First-principles data

Q: What does DFT (r2SCAN) give for Lu3Ru2Ge3 (Cmcm)?
A: The optical reflectivity R at 450 nm is 44 %, the optical reflectivity R at 550 nm is 43 %, the optical reflectivity R at 633 nm is 46 % and the optical reflectivity R at 650 nm is 47 %.

Task: estimate the DFT (r2SCAN) result for MgHf2Zr (P4/mmm).
Answer: optical reflectivity R at 450 nm 56 %, optical reflectivity R at 550 nm 56 %, optical reflectivity R at 633 nm 62 % and optical reflectivity R at 650 nm 63 %

Task: estimate the DFT (r2SCAN) result for Mg4SnBi (C2/m).
Answer: optical reflectivity R at 450 nm 53 %, optical reflectivity R at 550 nm 44 %, optical reflectivity R at 633 nm 41 % and optical reflectivity R at 650 nm 41 %

Task: estimate the DFT (r2SCAN) result for PdAgZn14 (P4/mmm).
Answer: optical reflectivity R at 450 nm 72 %, optical reflectivity R at 550 nm 81 %, optical reflectivity R at 633 nm 81 % and optical reflectivity R at 650 nm 81 %

Q: What does DFT (r2SCAN) give for MgZr4Pd (P4/mmm)?
A: The optical reflectivity R at 450 nm is 59 %, the optical reflectivity R at 550 nm is 60 %, the optical reflectivity R at 633 nm is 63 % and the optical reflectivity R at 650 nm is 63 %.

Task: estimate the DFT (r2SCAN) result for Nb3B2S (P63/mmc).
Answer: optical reflectivity R at 450 nm 47 %, optical reflectivity R at 550 nm 50 %, optical reflectivity R at 633 nm 52 % and optical reflectivity R at 650 nm 53 %

Task: estimate the DFT (r2SCAN) result for Cr5Rh (Cmmm).
Answer: optical reflectivity R at 450 nm 50 %, optical reflectivity R at 550 nm 51 %, optical reflectivity R at 633 nm 55 % and optical reflectivity R at 650 nm 55 %

Task: estimate the DFT (r2SCAN) result for La3YPd12 (P4/mmm).
Answer: optical reflectivity R at 450 nm 52 %, optical reflectivity R at 550 nm 51 %, optical reflectivity R at 633 nm 49 % and optical reflectivity R at 650 nm 48 %

Task: estimate the DFT (r2SCAN) result for In5Pb3 (P4/mmm).
Answer: optical reflectivity R at 450 nm 83 %, optical reflectivity R at 550 nm 84 %, optical reflectivity R at 633 nm 84 % and optical reflectivity R at 650 nm 83 %

Q: What does DFT (r2SCAN) give for TiVMoGa (F-43m)?
A: The optical reflectivity R at 450 nm is 58 %, the optical reflectivity R at 550 nm is 53 %, the optical reflectivity R at 633 nm is 54 % and the optical reflectivity R at 650 nm is 55 %.

Q: What does DFT (r2SCAN) give for PtAuAl4 (P4/mmm)?
A: The optical reflectivity R at 450 nm is 20 %, the optical reflectivity R at 550 nm is 83 %, the optical reflectivity R at 633 nm is 88 % and the optical reflectivity R at 650 nm is 89 %.

Q: What does DFT (r2SCAN) give for InGa5 (Immm)?
A: The optical reflectivity R at 450 nm is 85 %, the optical reflectivity R at 550 nm is 84 %, the optical reflectivity R at 633 nm is 83 % and the optical reflectivity R at 650 nm is 83 %.

Q: What does DFT (r2SCAN) give for PdCuSb2 (P-3m1)?
A: The optical reflectivity R at 450 nm is 68 %, the optical reflectivity R at 550 nm is 75 %, the optical reflectivity R at 633 nm is 77 % and the optical reflectivity R at 650 nm is 77 %.

Task: estimate the DFT (r2SCAN) result for Cu2BS3 (Cmc21).
Answer: optical reflectivity R at 450 nm 15 %, optical reflectivity R at 550 nm 13 %, optical reflectivity R at 633 nm 7 % and optical reflectivity R at 650 nm 6 %

Q: What does DFT (r2SCAN) give for YSc2As3 (Immm)?
A: The optical reflectivity R at 450 nm is 39 %, the optical reflectivity R at 550 nm is 40 %, the optical reflectivity R at 633 nm is 41 % and the optical reflectivity R at 650 nm is 42 %.

Task: estimate the DFT (r2SCAN) result for Ca2TiRh4As3 (P-4m2).
Answer: optical reflectivity R at 450 nm 48 %, optical reflectivity R at 550 nm 48 %, optical reflectivity R at 633 nm 52 % and optical reflectivity R at 650 nm 52 %

Q: What does DFT (r2SCAN) give for CaMg4Ge3 (P4/mmm)?
A: The optical reflectivity R at 450 nm is 52 %, the optical reflectivity R at 550 nm is 50 %, the optical reflectivity R at 633 nm is 48 % and the optical reflectivity R at 650 nm is 48 %.

Q: What does DFT (r2SCAN) give for CrCoGe (P63/mmc)?
A: The optical reflectivity R at 450 nm is 44 %, the optical reflectivity R at 550 nm is 46 %, the optical reflectivity R at 633 nm is 47 % and the optical reflectivity R at 650 nm is 48 %.

Q: What does DFT (r2SCAN) give for PdAu8Al2 (C2/m)?
A: The optical reflectivity R at 450 nm is 54 %, the optical reflectivity R at 550 nm is 64 %, the optical reflectivity R at 633 nm is 70 % and the optical reflectivity R at 650 nm is 71 %.

Q: What does DFT (r2SCAN) give for inverse Heusler Mn2RhGa (F-43m)?
A: The optical reflectivity R at 450 nm is 46 %, the optical reflectivity R at 550 nm is 42 %, the optical reflectivity R at 633 nm is 46 % and the optical reflectivity R at 650 nm is 47 %.

Q: What does DFT (r2SCAN) give for Zr5Si3Sb (P63/mcm)?
A: The optical reflectivity R at 450 nm is 46 %, the optical reflectivity R at 550 nm is 48 %, the optical reflectivity R at 633 nm is 55 % and the optical reflectivity R at 650 nm is 56 %.

Task: estimate the DFT (r2SCAN) result for ScZr4N4 (I4/m).
Answer: optical reflectivity R at 450 nm 54 %, optical reflectivity R at 550 nm 67 %, optical reflectivity R at 633 nm 65 % and optical reflectivity R at 650 nm 65 %

Q: What does DFT (r2SCAN) give for Ca2Ag3GaGe4 (P-4m2)?
A: The optical reflectivity R at 450 nm is 53 %, the optical reflectivity R at 550 nm is 49 %, the optical reflectivity R at 633 nm is 50 % and the optical reflectivity R at 650 nm is 51 %.

Task: estimate the r²SCAN+rVV10 result for CuGe2Se4 (P-42m).
Answer: optical reflectivity R at 450 nm 26 %, optical reflectivity R at 550 nm 26 %, optical reflectivity R at 633 nm 26 % and optical reflectivity R at 650 nm 26 %

Q: What does DFT (r2SCAN) give for CrMnPtZn (F-43m)?
A: The optical reflectivity R at 450 nm is 46 %, the optical reflectivity R at 550 nm is 46 %, the optical reflectivity R at 633 nm is 46 % and the optical reflectivity R at 650 nm is 46 %.

Task: estimate the DFT (r2SCAN) result for CaZr2Zn3 (P4/mmm).
Answer: optical reflectivity R at 450 nm 51 %, optical reflectivity R at 550 nm 52 %, optical reflectivity R at 633 nm 51 % and optical reflectivity R at 650 nm 51 %

Q: What does DFT (r2SCAN) give for Na2Au2Si (C2/c)?
A: The optical reflectivity R at 450 nm is 53 %, the optical reflectivity R at 550 nm is 52 %, the optical reflectivity R at 633 nm is 52 % and the optical reflectivity R at 650 nm is 52 %.

Task: estimate the DFT (r2SCAN) result for CmCr2B6 (Immm).
Answer: optical reflectivity R at 450 nm 45 %, optical reflectivity R at 550 nm 47 %, optical reflectivity R at 633 nm 50 % and optical reflectivity R at 650 nm 51 %

Q: What does DFT (r2SCAN) give for BaSr3Pd8 (R3m)?
A: The optical reflectivity R at 450 nm is 44 %, the optical reflectivity R at 550 nm is 59 %, the optical reflectivity R at 633 nm is 53 % and the optical reflectivity R at 650 nm is 52 %.

Q: What does DFT (r2SCAN) give for LaMnPdSi2 (I-4m2)?
A: The optical reflectivity R at 450 nm is 47 %, the optical reflectivity R at 550 nm is 49 %, the optical reflectivity R at 633 nm is 47 % and the optical reflectivity R at 650 nm is 47 %.

Q: What does r²SCAN+rVV10 give for PdSn4Se3 (Pm)?
A: The optical reflectivity R at 450 nm is 52 %, the optical reflectivity R at 550 nm is 54 %, the optical reflectivity R at 633 nm is 56 % and the optical reflectivity R at 650 nm is 56 %.

Task: estimate the r²SCAN+rVV10 result for NaZr2AsTe2 (R-3m).
Answer: optical reflectivity R at 450 nm 33 %, optical reflectivity R at 550 nm 33 %, optical reflectivity R at 633 nm 33 % and optical reflectivity R at 650 nm 31 %